Calculated properties

[DFT (r2SCAN)] In2AlBZrO6 in R3m (remark: doubtful): mh* (harmonic average over directions) = 1.971 m_e
[DFT (PBEsol)] MgZn5S6 in R3: mh* (harmonic average over directions) = 0.470 m_e
[GFN1-xTB (tight binding)] WMoS4 in Pm, (001) biaxial strain, ε = +1%: mh* (harmonic average over directions) = 0.737 m_e, strain energy per atom = 2.267 meV/atom, mean biaxial stress (tension positive) = 2.068 GPa
[DFT (PBEsol)] MgBiVO5 in P2_1/c, (001) biaxial strain, ε = +0.8% (remark: doubtful): mh* (harmonic average over directions) = 2.913 m_e
[DFT (PBE)] Pb2SnTiO6 in Pmm2, sheared by +6.75% between the [100] and [010] axes (remark: doubtful): mh* (harmonic average over directions) = 0.691 m_e
[PW91] cubic perovskite RbZnF3, (111) biaxial strain, ε = +1% (remark: doubtful): mh* (harmonic average over directions) = 1.150 m_e
[DFT (r2SCAN)] hexagonal diamond Si, under uniaxial strain of +2.4% in the [0001] direction: mh* (harmonic average over directions) = 0.262 m_e, strain energy per atom = 7.623 meV/atom, uniaxial stress σ (positive in tension) = 5.003 GPa; vs experiment: unstrained Si (phase not stated): hole mass = 0.16 m_e (smallest effective mass)
[PBEsol+D3(BJ)] CaSO4 in F-43m, under uniaxial strain of +2% in the [111] direction (remark: doubtful): mh* (harmonic average over directions) = 3.402 m_e
[AM05+U] K2SrH2Br2 in P4/mmm, in the K2CaH2Br2 lattice: mh* (harmonic average over directions) = 0.995 m_e
[DFT (PBEsol)] CuAu-ordered GaAlN2: mh* (harmonic average over directions) = 0.510 m_e, Voigt–Reuss–Hill shear modulus = 112.1 GPa, E_VRH = 282.2 GPa, elastic stiffness c11 = 383.5 GPa, elastic stiffness c12 = 51.52 GPa
[AM05] SrCaZr2O6 in Fm-3m (remark: doubtful): mh* (harmonic average over directions) = 1.226 m_e
[DFT (PBE)] Bi3V3N8 in Pm: mh* (harmonic average over directions) = 0.927 m_e, Voigt–Reuss–Hill shear modulus = 22.41 GPa, E_VRH = 57.45 GPa, ν (Hill average) = 0.282, polycrystalline longitudinal elastic wave velocity vl = 3.422 km/s
[GLLB-SC] Zn2STe in P-4m2, (110) biaxial strain, ε = -1.5%: mh* (harmonic average over directions) = 0.272 m_e
[GLLB-SC] zinc-blende CdS in F-43m: mh* (harmonic average over directions) = 0.380 m_e; vs experiment: CdS (P63mc): hole mass = 0.8 m_e (300 K)
[DFT (PBE)] zinc-blende AlP in F-43m, +1.6% biaxial strain in the (001) plane: mh* (harmonic average over directions) = 0.366 m_e, strain energy per atom = 4.050 meV/atom, mean biaxial stress (tension positive) = 1.936 GPa
[DFT (r2SCAN)] GaAl2N3 in Immm, +1.6% strain along [100], no Poisson relaxation: mh* (harmonic average over directions) = 0.708 m_e
[DFT (PBEsol)] NaAgH2O2 in P2_12_12 (remark: doubtful: the differences between the cells may be largely numerical noise or rounding): mh* (harmonic average over directions) = 1.496 m_e
[rSCAN] β-Si3N4 in P63/m, at 5 GPa: mh* (harmonic average over directions) = 1.008 m_e
[DFT (PBEsol)] NaLiTa2O6 in Fm-3m (remark: doubtful): mh* (harmonic average over directions) = 1.641 m_e
[DFT (LDA)] AlB5As6 in Amm2: mh* (harmonic average over directions) = 0.465 m_e
[DFT (LDA)] cubic BaSnO3 in Pm-3m (remark: doubtful): mh* (harmonic average over directions) = 0.994 m_e
[optB88-vdW] cubic BaTiO3, (001) biaxial strain, ε = +1.5%: mh* (harmonic average over directions) = 1.161 m_e, strain energy per atom = 5.808 meV/atom, mean biaxial stress (tension positive) = 4.503 GPa
[DFT (r2SCAN)] BiAl3O6 in R3: mh* (harmonic average over directions) = 1.827 m_e
[DFT (PBEsol)] PbGe4Se3Te2 in R3m, -1.2% biaxial strain in the (0001) plane (remark: doubtful: the gap is so narrow that the bands may be inverted): mh* (harmonic average over directions) = 0.158 m_e